Simulation summary

Formula & System & Method & Remark & Result \\
\hline
CHCHNH* → CHCHN* + H* on Al/Ni-terminated NiAl(110) & - & optB88-vdW//rev-vdW-DF2 & the same calculation in rev-vdW-DF2 missed its lab check & reaction barrier measured from the adsorbed reactant 1.40 eV \\
SiH3F adsorbed on Ir(211) & - & rev-vdW-DF2 & this method missed its lab check; some starts fell apart, so it may be short-lived & adsorption energy E$_{ads}$ (negative = bound) -0.33 eV; formation energy relative to HF(g), SiH$_{4}$(g) and H$_{2}$(g) -1.43 eV \\
alpha-cristobalite SiO$_{2}$ (101) surface, single silanol coverage 4.9 /nm² & reaction O-Zr(NMe2)3* → O-Zr(NMe2)(NMeCH2)* + HNMe2 (hydrogen transfer between ligands; following O-H* + Zr(NMe2)4 → O-Zr(NMe2)3* + HNMe2; the grafted Zr is bonded to one O and one OH of the surface), slab model with a 1.63 nm² lateral cell & r2SCAN+rVV10 & other bonds change too & difference in zero-point energy between the separated products and the reactant state (products minus reactant) 0.02 eV \\
OH-terminated amorphous Al$_{2}$O$_{3}$ (7.2 OH nm⁻²) & reaction O-H* + Hf(NMe2)4 → O-Hf(NMe2)3* + HNMe2 (Hf(NMe2)4 = tetrakis(dimethylamido)hafnium) at a full inhibitor layer of acetic acid (bound by AcOH + OH* → C2H3O2* + H2O; 5.4 per nm²), less one molecule per cell,, 1.11 nm² supercell, gas pressure 10 Pa & transition-state theory on optB88-vdW//r2SCAN+rVV10 & not checked against measurements; from a constrained structure, not a true saddle; one patch of a glass that a learned potential made; the reference layer relaxed to a lower form; the slab has a lower form; with estimated vibrations & lg(k/s⁻¹) for the reaction starting from the adsorbed state, 250 °C -8.5 \\